Task: estimate the transition-state theory on rev-vdW-DF2//r2SCAN+rVV10 result for the etch step (*Si)2(*SiH)Si(NH2) + HF(g) + HF(g) → (*Si)2SiF(NH2) + *SiH2 + HF(g) (HF breaking the Si-Si dimer bond, with a second HF as the proton's relay) on Si(100)-(2×1) fully covered by NH₂–Si–Si–H dimers, all oriented the same way within the row (simulation cell of 1.18 nm²) (remark: r2SCAN+rVV10 missed its lab check on barriers; a higher saddle may lie on the way; the relay never takes the proton).
Answer: log10 of the forward rate constant (s⁻¹) at 25 °C, starting from the adsorbed reactant -14.8, log10 of the forward rate constant (s⁻¹) at 250 °C, starting from the adsorbed reactant -2.1 and log10 of the forward rate constant (s⁻¹) at 600 °C, starting from the adsorbed reactant 4.7

Task: estimate the transition-state theory on r2SCAN+rVV10 result for the etch step (*NH)(*O)2SiF + HF(g) + H2O(g) → (*NH)(*O)SiF2 + *OH + H2O(g) (HF breaking the Si-O back bond, with H2O as the proton's relay; NH in place of one of the site's O neighbours) on low-cristobalite SiO₂(101) carrying 4.9 single silanol (≡Si–OH) sites per nm² (simulation cell of 1.63 nm²) (remark: this method missed its lab check on barriers; the products lie above the transition state).
Answer: log10 of the forward rate constant (s⁻¹) at 25 °C, starting from the adsorbed reactant -10.5, log10 of the forward rate constant (s⁻¹) at 250 °C, starting from the adsorbed reactant -1.1 and log10 of the forward rate constant (s⁻¹) at 600 °C, starting from the adsorbed reactant 3.9